Simulation summary

With HSE06, we obtain for Au2MgSiS2Se2 (C2) (remark: doubtful: it relaxed to a cell whose proportions differ from the given one's by over 8%) a ΔH_f of -0.57 eV per atom.
With r²SCAN-L, we obtain for PdPt2CoGe4 (Pm) (remark: doubtful: it includes the strain energy of another functional's geometry) a ΔH_f of -0.33 eV per atom.
Calculations on SnCu2MgTe4 (I-42m) with HSE06 yield a ΔH_f of -0.45 eV per atom.
Calculations on CaSbSe2F (P4/nmm) with PET-MAD-S 1.6+D3(BJ) (machine-learned potential) yield a ΔH_f of -1.89 eV per atom.